DFT results

DyCsS2 [P6_3/mmc]
functional: r2SCAN
K0: 46 GPa

Ca3SrO4 [C2/m], temperature: 300
functional: Boltzmann equation in the hybrid HSE06
HSE06-BTE ⟨κl⟩ at 300 K: 7.50 W/mK
HSE06 lattice thermal conductivity along the least conductive direction at 300 K: 6.14 W/mK
κL,max/κL,min at 300 K (HSE06, BTE): 1.51
HSE06-BTE average phonon linewidth normalized by frequency at 300 K: 2.10 %
coherence (tunnelling) conductivity normalised to total κL at 300 K (HSE06 + BTE): 5.00 %